Simulation summary

formula & symmetry & system & method & surface energy [J/m²] \\
\hline
(100) tetragonal barium platinum silicide BaPt$_{4}$Si$_{4}$ surface & I4/m, #87 & 8.4 Å film & MACE-MPA-0 (machine-learned potential) & 1.16 \\
(010) orthorhombic intermetallic MnFe$_{5}$Co$_{2}$ surface & Cmm2, #35 & 3.9 Å film & MEAM (force field) & 2.17 \\